According to ωB97M-V//PBE0-D3(BJ), the gas-phase reaction SnH2(CO) → SnH2 + CO (remark: not checked against measurements) has a bond dissociation enthalpy at 298 K of 38.5 kJ/mol, a Gibbs energy of reaction at 298 K and 1 bar of 2 kJ/mol, a Gibbs energy of reaction at 500 K and 1 bar of -22 kJ/mol and a Gibbs energy of reaction at 700 K and 1 bar of -46 kJ/mol.
At the PBE0-D3(BJ) level, the gas-phase reaction Ir(allyl)(CO)3 → Ir(CO)3 + allyl (remark: not checked against measurements) shows a bond dissociation enthalpy at 298 K of 262.5 kJ/mol and a reaction entropy at 298 K and 1 bar of 196 J/(mol K).
At the CCSD(T)//PBE0-D3(BJ) level, the gas-phase reaction Ca(Me-amd)2 → Ca(Me-amd) + Me-amd (Me-amd: N,N'-dimethylacetamidinato) (remark: not checked against measurements; the program warned about an electronic state) shows a bond dissociation enthalpy at 298 K of 444.2 kJ/mol.
According to ωB97M(2)//PBE0-D3(BJ), the gas-phase reaction Ge(iPr-amd)2 → Ge(iPr-amd) + iPr-amd (iPr-amd: N,N'-diisopropylacetamidinato) (remark: not checked against measurements) has a bond dissociation enthalpy at 298 K of 304.0 kJ/mol.
According to CCSD(T)//PBE0-D3(BJ), the gas-phase reaction MgCl → Mg + Cl (remark: not checked against measurements) has a bond dissociation enthalpy at 298 K of 305.6 kJ/mol.
According to ωB97M(2)//PBE0-D3(BJ), the gas-phase reaction Sn(dmp)2 → Sn(dmp) + dmp (dmp: 3-dimethylaminopropyl) (remark: not checked against measurements) has a bond dissociation enthalpy at 298 K of 272.3 kJ/mol.
According to ωB97M(2)//PBE0-D3(BJ), the gas-phase reaction Li(iPr-fmd) → Li + iPr-fmd (iPr-fmd: N,N'-diisopropylformamidinato) (remark: not checked against measurements) has a bond dissociation enthalpy at 298 K of 380.4 kJ/mol.
At the ωB97M-V//PBE0-D3(BJ) level, the gas-phase reaction AsCl2(OMe) → AsCl2 + OMe (remark: not checked against measurements) shows a bond dissociation enthalpy at 298 K of 303.6 kJ/mol, a Gibbs energy of reaction at 298 K and 1 bar of 253 kJ/mol, a Gibbs energy of reaction at 500 K and 1 bar of 217 kJ/mol and a Gibbs energy of reaction at 700 K and 1 bar of 182 kJ/mol.